When a 180° domain wall of (010) orientation in ZrO$_{2}$ in its polar orthorhombic Pca2_1 structure (tetragonal distortion pattern preserved, polar layers offset by half a unit cell, strain perpendicular to the polar axis of -3% along a and 0% along b) is calculated with r2SCAN+rVV10, the mean bond length of Zr (inside a domain) is 2.146 Å, the mean bond length of Zr (at the wall) is 2.217 Å and the mean bond length of Zr (at the moving wall's transition state) is 2.216 Å. When a C atom (in CO; bonded to O, and to N and Si of the surface) of reacted CO (turned into CH2NO (with NH2 from the slab, on Si)) on β-Si3N4(0001) with 6.0 NH2 and 6.0 NH per nm² (coverage 0.67 per nm²) is calculated with r2SCAN on r2SCAN+rVV10 geometries (remark: other products may be lower; less sure, as electrons probably drifted into a level that the hole pulls down), the Bader charge of C (with the core hole, counting its charge) is 0.06 e and the adsorbate's gain of Bader electrons with the core hole (which overstates the charge transfer) is 1.08. When the reaction MoH2Cp2(g) + 10 HCOOH(g) → Mo(s) + 20 CO(g) + 16 H2(g) is calculated with rev-vdW-DF2 (remark: this method missed its lab check, putting depositions too far uphill), the electronic reaction energy is 23.57 eV, the reaction free energy with each gas at 1 bar (200 °C) is 2.91 eV, the reaction free energy with each gas at 1 bar (300 °C) is -0.56 eV and the reaction free energy with each gas at 1 bar (400 °C) is -4.05 eV. When B$_{2}$H$_{6}$ adsorbed on hydroxylated α-quartz SiO$_{2}$(0001) with 9.7 geminal OH groups per nm² (adsorbed without dissociation, 0.70/nm²) is calculated with HSE06-D3//r2SCAN+rVV10 (remark: the same calculation in r2SCAN+rVV10 missed its lab check), the adsorption energy (negative if bound) is -0.24 eV. When a C atom (in C6H18HfN3; bonded to 3 H and N; one of 6 alike) of reacted Hf(NMe2)4 (split into C6H18HfN3 (on Hf and O) and C2H7N (with H from the slab, with no bond to the surface)) on hydroxylated ($\bar{1}$11) face of monoclinic-phase HfO$_{2}$ bearing 2.3 terminal and 2.3 bridging OH groups per square nanometer (adsorbate coverage of 0.76 per nm²) is calculated with PBEsol ΔSCF on r2SCAN+rVV10 geometries (remark: its lab check passed, but had no case like this; other products may be lower), the core-level C 1s binding energy (from the vacuum level of the adsorbate-free surface, calibrated to one measured line) is 290.60 eV. When the N_O defect in amorphous Ga$_{2}$O$_{3}$ (site: O, original bonds: O–Ga 1.81 Å, O–Ga 1.89 Å, O–Ga 1.90 Å) is calculated with r2SCAN (remark: a learned potential made the glass; not checked against measurements, and a related check on crystals missed; a single hole may be bound too weakly; one site in one model), the transition level below conduction band (+1/0) is 1.26 eV, the transition level below conduction band (0/-1) is 1.03 eV, the transition level above valence band (+1/0) is 1.24 eV and the transition level above valence band (0/-1) is 1.48 eV. We ran dielectric-dependent range-separated hybrid r2SCAN on interstitial nickel within the layer of free-standing single-layer 2H-WS$_{2}$ (remark: the same atoms are lower as another defect; such values missed their lab check) and found that its transition level above valence band (+1/0) is 0.59 eV, its transition level below conduction band (+1/0) is 2.33 eV and its transition level relative to the vacuum level (+1/0) is -5.84 eV. We ran HSE06 on r2SCAN+rVV10 geometries on La-doped Pca21 HfO$_{2}$ (La_Hf + V_O pair at a head-to-tail 90° DW, wall plane (011)) (a twin that exchanges b and c, by the operation (a,c,b), charge +1, defect at (0, 0, 0) and (0.25, -0.25, -0.25) of the non-polar parent's cell, 3-fold O site, one defect per 74 Å² of wall, wall moving with oxygen staying in its cation tetrahedron) (remark: not checked against measurements) and found that its barrier for the same area of wall without the defect is 0.060 eV. When TaIrTe4 (Pmn21) (r2SCAN structure, axes a < b < c) is calculated with PBEsol (remark: without dispersion, so weakly bound layers or chains may lie too far apart; its Fermi surface is small, so slight doping could change this greatly), the ballistic conductance per area (across the (111) plane) is 0.0734 ×10¹⁵ S/m². When a C atom (in CH3O3S; bonded to 3 H and S) of the adsorbed product of the step OH* + MeSO3H → O3SMe* + H2O on hydroxylated α-Al2O3(0001), with 15.3 bridging OH per nm² (coverage 0.73 per nm²) is calculated with r2SCAN ΔSCF on r2SCAN+rVV10 geometries (remark: not checked against measurements; the product may have lower forms), the core-level C 1s binding-energy shift (relative to C bonded to 3 H and S in gaseous MeSO3H) is -2.32 eV, the initial-state part of the C 1s shift (relative to C bonded to 3 H and S in gaseous MeSO3H) is -1.25 eV and the final-state (screening) part of the C 1s shift (relative to C bonded to 3 H and S in gaseous MeSO3H) is -1.07 eV. We ran harmonic transition-state theory on rev-vdW-DF2 on the reaction CH3CH2CH2CH3* → CH3CH2CH2CH2* + H* on Si-terminated ZrSi2(021) (axes c < a < b) (remark: this method missed its lab check on barriers; the barrier may be too low, as DFT didn't follow the whole path) and found that its log10 of the forward rate constant in s⁻¹ (200 °C) is -0.9, its log10 of the forward rate constant in s⁻¹ (300 °C) is 1.3, its log10 of the forward rate constant in s⁻¹ (400 °C) is 2.7, its log10 of the backward rate constant in s⁻¹ (300 °C, per site at unit coverages) is -4.6 and its log10 of the reaction probability per collision from the gas (300 °C) is -11.2. We ran a mean-field microkinetic model on rev-vdW-DF2 (worse than guessing on published processes) on thermal ALD of Al3Sc on Al/Sc-terminated Al3Sc(111) from ScCp3, then Al(CH3CH(CH2)CH3)3 (doses: 10 Pa for 2 s then 100 Pa for 10 s, with 5 s purges) (remark: this model missed its lab check; the precursor already loosens a ligand as it lands; the model has no sink for the precursor's carbon, so any that stays limits growth; no growth of Al3Sc, with solid C favoured; that may be false, as this functional puts deposition too far uphill) and found that its net Al growth per cycle (400 °C) is 0.00 atoms/nm² and its net Sc growth per cycle (400 °C) is 0.00 atoms/nm². We ran RPBE//rev-vdW-DF2 on Al(C$_{2}$H$_{5}$)$_{3}$Cl* + TiCl$_{3}$* -> Al(C$_{2}$H$_{5}$)$_{2}$Cl* + Ti(C$_{2}$H$_{5}$)Cl$_{3}$* on γ-TiAl(110) with Al termination (remark: may include the slab's own magnetism; the barrier may be too low, as DFT didn't follow the whole path) and found that its activation barrier from the separately adsorbed reactants is 0.72 eV. We ran HSE06+rVV10 on r2SCAN+rVV10 geometries on single Ag adatom on freestanding single-layer h-BN with an N-centred tetravacancy (central N and its three neighbours removed) (adatom binding site, substrate supercell of 68 atoms) and found that its highest filled level relative to the vacuum (on the atom's side) is -6.49 eV and its lowest empty level relative to the vacuum (on the atom's side) is -4.98 eV. When gaseous TaOI2 (name: diiodooxotantalum) is calculated with ωB97M-V without VV10//ωB97X-D3(BJ) (remark: not checked against measurements), the mean static electronic polarizability is 16.7 Å³. When a Ga atom (bonded to 4 O; 2.97 Å from the defect) at interstitial H (charge -1; as a hydroxyl; nearest metals Ga at 2.4 Å, Ga at 2.4 Å, In at 2.5 Å, In at 2.6 Å and Ga at 3.0 Å) in amorphous In-Ga-O with In:Ga = 1:5 is calculated with r2SCAN (remark: not checked against measurements; a learned potential made the glass; metals trap two of the electrons, and in HSE06 such forms are almost never as stable as charge +1; without the cell's charged background, about 0.2 eV higher per unit of positive charge; with the core hole its sign may differ), the initial-state Ga 1s binding-energy shift (relative to its element's mean in the defect-free film) is 0.12 eV and the initial-state Ga 1s binding-energy shift (relative to the same atom without the defect) is 0.07 eV. When a Vac$_{\mathrm{V}}$ center in tetragonal Al$_{3}$V (I4/mmm) (D0₂₂ phase) is calculated with RPBE (remark: the same calculation in r2SCAN missed its lab check on diffusion in compounds; uses lower magnetic states in which it wasn't relaxed), the effective formation energy (stoichiometric crystal at 300 °C) is 1.17 eV. When Hf$_{0.5}$Zr$_{0.5}$O$_{2}$ in the tetragonal P42/nmc structure with Be replacing 3.12% of the cations, charge-balanced by vacancies on 1.56% of the O sites (epitaxially strained to the (001) plane of the polar phase at -2% biaxial strain, in its own lowest-energy orientation, single Zr$_{16}$Hf$_{15}$BeO$_{63}$ SQS) is calculated with PBEsol (remark: not checked against measurements), the shortest edge of the pseudocubic cell is 4.932 Å, the middle edge of the pseudocubic cell is 5.103 Å and the longest edge of the pseudocubic cell is 5.132 Å. We ran scalar-relativistic PBE0 on the hafnium–rhenium neutral-atom pair in isolation (zero of energy at infinitely separated atoms, lowest electronic state obtained) (remark: not checked against measurements; lacks spin-orbit coupling, which matters here) and found that its interaction energy (1.1 Å apart) is 154.0 eV, its interaction energy (1.2 Å apart) is 91.61 eV, its interaction energy (1.3 Å apart) is 53.65 eV, its interaction energy (1.4 Å apart) is 30.40 eV, its interaction energy (1.5 Å apart) is 16.27 eV and its interaction energy (1.6 Å apart) is 7.882 eV. When the reaction HCl* + O* → OH* + Cl* on Ru/Si-terminated CsCl-type RuSi(110) is calculated with optB88-vdW//rev-vdW-DF2 (remark: not checked against measurements), the reaction energy (each species adsorbed separately) is -0.79 eV. When the aqueous cleavage of the Si-H bond of SiH2(GeH3)-H (a cluster model of SiGe) by HF2⁻ (3 further explicit waters, etchant at 1 mol/L, associative path) is calculated with ωB97M-V/SMD//B3LYP-D4 (remark: this method missed its lab check), the electronic energy of the reactant complex relative to the separated reactants is -18.1 kJ/mol, the electronic energy of the first transition state relative to the separated reactants (Si-F forms) is 10.2 kJ/mol, the electronic energy of the intermediate relative to the separated reactants (adduct) is 4.5 kJ/mol, the electronic energy of the second transition state relative to the separated reactants (Si-H breaks and H transfer) is 26.3 kJ/mol and the electronic energy of the product complex relative to the separated reactants is -92.8 kJ/mol. We ran r2SCAN on an O atom (bonded to 1 In and 2 Zn; 3.52 Å from the defect) at interstitial H (charge -1; as a hydroxyl; nearest metals Zn at 2.4 Å, Zn at 2.5 Å, Zn at 2.7 Å, In at 3.2 Å and Ga at 3.3 Å) in amorphous InGaZnO4 of low density (5.53 g/cm³) (remark: such values missed their lab check; a learned potential made the glass; it may ionize in a larger cell; metals trap two of the electrons, and in HSE06 such forms are almost never as stable as charge +1; includes a lasting rearrangement of the glass) and found that its quadrupole coupling C_Q of ¹⁷O is 5.60 MHz and its field-gradient asymmetry η is 0.65. We ran r2SCAN-D4//PBE0-D3(BJ) on gaseous Fe(allyl)2 and found that its energy of the broken-symmetry singlet relative to the triplet is 48.4 kJ/mol. When Ge–H bond scission by HF$_{2}$⁻(aq) in the SiGe model cluster GeH(SiH$_{3}$)F–H (3 extra explicit H2O, [etchant] = 1 M, direct, adduct-free alternative to the lowest pathway found) is calculated with r2SCAN-D4/SMD//B3LYP-D4 (remark: this method missed its lab check; ωB97M-V's barriers for Ge and SiGe are far above those from measured etch rates), the Gibbs energy barrier at 25 °C (largest rise from the reactants or any minimum reached first) is 105.3 kJ/mol.